Computed values

When an O vacancy with added H near the interface of orthorhombic Hf0.5Zr0.5O2(100) on amorphous SiO2 (0.3 Å into the orthorhombic Hf0.5Zr0.5O2 from interface 1) is calculated with HISS (remark: one site in one model; a metastable level in HSE06; includes a wider rearrangement of the stack; the same calculation in HSE06 missed its lab check), the (0/-1) charge transition level above the VBM of orthorhombic Hf₀.₅Zr₀.₅O₂ is 4.41 eV.